Formula & Case & Theory & Remark & Pd 3d5/2 core-level binding energy (CLBE, Fermi-level reference, aligned to one measured peak) [eV] & Pd 3d5/2 chemical shift referenced to the substrate's own Pd 3d5/2 line [eV] & Pd 3d5/2 XPS shift due to initial-state effects, measured from the substrate's own peak [eV] & Pd 3d5/2 final-state shift vs. the substrate line [eV] \\
\hline
adsorbate-free Pd(111) & surface Pd atom (bonded to H and 9 Pd; level with the adsorbate-free surface's top heavy atom; one of 3 alike) beside the adsorbed product of the step SiH4 → SiH3* + H*, adsorbate coverage of 0.95 per nm² & r²SCAN ΔSCF on r²SCAN+rVV10 geometries & its lab check passed, but had no case like this; the product may have lower forms & 335.02 & -0.06 & -0.32 & 0.26 \\